First-principles data

Q: What does r²SCAN+rVV10 give for orthorhombic KBa<sub>2</sub>AlTe<sub>4</sub> (space group No. 62)?
A: The net magnetic moment μ is 0.00 μB per atom.

Task: estimate the r²SCAN+rVV10 result for Au3AsS3 (space group P-43m).
Answer: K<sub>0</sub> 22 GPa

Task: estimate the r2SCAN meta-GGA result for triclinic Tl<sub>2</sub>MgNiGaAl<sub>9</sub>F<sub>36</sub> (space group No. 2).
Answer: G-modulus 55 GPa and E 124 GPa

Task: estimate the AMSET without the carriers' screening of phonons (r²SCAN's bands fitted to HSE06's, with spin-orbit coupling) result for Ag3CuSi2Te6 (space group P1).
Answer: hole mobility at room temperature (AMSET) 285 cm2/V·s, (S²σ)_max for hole doping (AMSET, T = 300 K) 10.9 μW/(cm K²), p-type Seebeck coefficient S (10¹⁹ cm⁻³, 300 K, AMSET) 223 uV/K, peak p-type ZT at room temperature with an assumed lattice thermal conductivity 0.27, hole drift mobility along the second-best axis at room temperature from AMSET 106 cm2/V·s and intrinsic hole–polar-phonon scattering rate at room temperature 15.4 per ps

Task: estimate the r2SCAN meta-GGA result for monoclinic ordered Cs<sub>3</sub>In<sub>0.5</sub>Ga<sub>0.5</sub>Sb<sub>2</sub> (space group No. 11).
Answer: E<sub>f</sub> -0.58 eV/atom

Task: estimate the r2SCAN meta-GGA result for BeAs (space group I4/mmm).
Answer: mass density 3.88 g cm⁻³, energy relative to the most stable decomposition products 125 meV atom⁻¹, crystal binding energy relative to isolated atoms 3.41 eV/atom and total density of states (TDOS) at E<sub>F</sub> 0.11 per eV per atom

Q: What does r2SCAN meta-GGA give for a (010)-oriented surface of orthorhombic GdYAl<sub>2</sub>O<sub>6</sub> (space group No. 31)?
A: The valence band maximum below the vacuum level is 6.39 eV.

Q: What does the bands' velocities (r²SCAN, with PBEsol's spin-orbit correction) give for cubic Ta<sub>3</sub>Os (space group No. 223) (spin-orbit: if heavy)?
A: The r2SCAN plasma energy including any spin-orbit correction is 4.39 eV.